Simulation summary

## BaMgIn3 [I-4m2], (100) surface, 7.2 Å film
mTASK results
workfunction: 3.14 eV

## Sc2HfPd3Ge3 [Amm2], (010)-oriented surface, 11.6 Å film
r2SCAN+D3(BJ) results
workfunction: 3.53 eV

## Hf3Al2 [P42/mnm], (100)-oriented surface, 11.2 Å film
HISS results
workfunction: 3.88 eV

## trimanganese silicide [Pmmn], (100)-oriented surface, 10.2 Å film
DFT-PBEsol results
remark: doubtful
workfunction: 4.82 eV

## RbMoTeO6 [P312], (11-20) surface, 8.0 Å film
DFT (r2SCAN) results
workfunction: 7.64 eV

## MoVS4 [C2/m], ultrathin sheet, 1 layer
rev-vdW-DF2 results
workfunction: 6.15 eV

## CaTaN2 [R-3m], (11-20)-oriented surface, 9.4 Å film
MVS results
workfunction: 2.17 eV

## IrPt [P4/nmm], (100)-oriented surface, 5.5 Å film
hybrid DFT (HSE06) results
workfunction: 5.69 eV

## PdAu, film, in (100) orientation,, about 9 Å thick ({0001} on the underlying hexagonal axes), with Ag for the outermost Au
DFT (r2SCAN) results
workfunction: 4.87 eV

## Ni2Au3CuSn6 [P-31m], (11-20)-oriented surface, 7.2 Å film
DFT-PBEsol results
workfunction: 4.21 eV

## Mg6PtAg2 [P-3m1], (10-11)-oriented surface, 3.7 Å film
r2SCAN+SOC results
workfunction: 3.25 eV

## Ca3ZrPd4 [P4/mmm], (110)-oriented surface, 4.8 Å film
hybrid DFT (HSE06) results
workfunction: 2.97 eV

## Mo2CrRuN4 [P3m1], (11-20) surface, 4.2 Å film
r2SCAN+rVV10 results
workfunction: 4.30 eV

## Ti3RhPt2, film, in (110) orientation,, about 8 Å thick ({110} on the underlying tetragonal axes), with Pd for the outermost Pt
DFT-PBEsol results
workfunction: 4.33 eV

## YGa4 [Imma], (100)-oriented surface, 6.6 Å film
DFT (r2SCAN) results
workfunction: 3.87 eV

## Y2ZnIn, film, in (110) orientation,, about 8 Å thick
hybrid DFT (HSE06) results
workfunction: 3.76 eV

## La3Y2Au3 [Immm], (001) surface, 10.9 Å film
optPBE-vdW results
workfunction: 3.06 eV

## Pu [Fddd], (010) surface, 4.1 Å film
DFT-PBEsol results
workfunction: 3.31 eV

## GdCuGe [P63/mmc], (11-20) surface, 4.2 Å film
PBEsol+SOC results
workfunction: 3.88 eV

## Hf3ZnO [Cmcm], (110) surface, 9.6 Å film
vdW-DF-C09 results
workfunction: 3.09 eV

## MnFe3PtPd [Pmm2], (110)-oriented surface, 4.3 Å film
DFT (r2SCAN) results
workfunction: 4.57 eV

## La2PdIn2 [C2/m], (010) surface, 4.0 Å film
r2SCAN+SOC results
workfunction: 3.33 eV

## Hf4Fe, film, in (100) orientation,, about 12 Å thick, with Zr for the outermost Hf
DFT (r2SCAN) results
workfunction: 3.54 eV

## PtVMoSe6 [Cm], ultrathin sheet, 1 layer
hybrid DFT (HSE06) results
remark: doubtful
workfunction: 5.75 eV

## UTcC2 [Pnma], (001)-oriented surface, 5.5 Å film
r2SCAN+SOC results
workfunction: 4.82 eV

## LaIrZn [Pnma], (001)-oriented surface, 12.3 Å film
DFT (r2SCAN) results
workfunction: 2.46 eV

## Pt3Ga, film, in (101) orientation,, about 9 Å thick
DFT (r2SCAN) results
workfunction: 5.16 eV

## PtCuAl4 [C2/m], (001) surface, 21.1 Å film
DFT (r2SCAN) results
workfunction: 4.51 eV

## Hf3ZrPd2 [P4mm], (110)-oriented surface, 9.3 Å film
DFT (r2SCAN) results
workfunction: 3.83 eV

## V2AuS4 [Imm2], (100)-oriented surface, 7.8 Å film
r2SCAN+rVV10 results
workfunction: 4.93 eV

## CaRhAsF [P4/nmm], (101)-oriented surface, 10.8 Å film
SOGGA results
workfunction: 3.96 eV

## Cd4HgO5 [C2/m], (100)-oriented surface, 9.6 Å film
optPBE-vdW results
workfunction: 5.23 eV